According to r2SCAN, HfVF6 (Fm-3m) (remark: the magnetic order is undecided) has a largest local moment of 2.25 μ_B and a magnetization of 0.26 T. At the r2SCAN level, Nb₂AcO₆ (P4/mmm, No. 123) (remark: the magnetic order is undecided) shows a largest local moment of 0.11 μ_B, a magnetization of 0.04 T and an absolute spin polarisation at the Fermi level of 52 %. According to OFR2, Co₄FePa (P-6m2, No. 187) has a largest local moment of 2.14 μ_B, a magnetization of 0.95 T, an absolute spin polarisation at the Fermi level of 64 % and a lowest energy among non-FM spin configurations, referenced to FM of 32 meV per magnetic atom. According to r2SCAN, HfZr2C2 (R-3m) has a largest local moment of 0.10 μ_B, a magnetization of 0.00 T, an absolute spin polarisation at the Fermi level of 0.00 % and a lowest energy among non-FM spin configurations, referenced to FM of -10 meV per magnetic atom.